Simulation summary

| Formula | Space group | System | experimental value | Method | Remark | Result |
|---|---|---|---|---|---|---|
| rhombohedral InSnSb(11-20) | R3m | 4.2 Å film | - | DFT (PBEsol) | doubtful | density of states within about 0.2 eV of the Fermi level 0.398 states/eV per atom |
| tetragonal actinium oxybromide (AcOBr) | P4/nmm | - | a = 4.29, c = 7.42 Å (PbFCl type), density 7.89 g/cm³ (tetragonal) | hybrid DFT (HSE06) | - | lattice constant a 4.287 Å; lattice constant c 7.656 Å; density 7.622 g/cm³; mean distance to the nearest neighbour 2.784 Å; shortest distance between two atoms 2.478 Å |
| tetragonal AgCu4(110) | I4/mmm | 3.8 Å film | - | hybrid DFT (HSE06) | - | theoretical band gap 0.00 eV |
| hexagonal Ti5Sn3 | P6_3/mcm | - | - | DFT (PBEsol) | - | density of states within about 0.4 eV of the Fermi level 0.930 states/eV per atom |
| monoclinic CsHgBrI2 | P2_1/m | - | - | DFT (r2SCAN) | - | volume 46.8 Å³ per atom |
| monoclinic Cd3ZnSeTe3 | Pm | neutral cadmium monovacancy (next to 1 Se and 3 Te), 32-atom cell, from the pure elements | - | MACE-MPA-0 (machine-learned potential) | - | formation energy 1.39 eV |
| orthorhombic TiNi2Cu(001) | Pmmn | 4.4 Å film | - | MACE-MPA-0 (machine-learned potential) | - | surface energy 1.66 J/m² |
| trigonal Ca3Al4Sn2 | P31m | - | - | OFR2 | - | density of states within about 0.4 eV of the Fermi level 0.329 states/eV per atom |
| Mg4Rh5Zn | P4/mmm | - | - | hybrid DFT (HSE06) | doubtful: it includes the strain energy of another functional's geometry | formation energy -0.60 eV per atom |
| SrMg6La5 | - | (001) thin film, about 8 Å thick ({110} on the underlying cubic axes), with Lu for the outermost La | - | DFT (r2SCAN) | doubtful | density of states within about 0.2 eV of the Fermi level 1.050 states/eV per atom |
| HfPt2S3Se3 | Cm | sheet, 3 layers | - | HSE06+D3 | - | theoretical band gap 1.02 eV |
| orthorhombic In2Al3As3Sb2 | Imm2 | substitutional tellurium on the antimony site (next to 4 Al), 1 in 10 | - | r2SCAN+SOC | doubtful: it includes the strain energy of another functional's geometry | substitution energy 0.34 eV |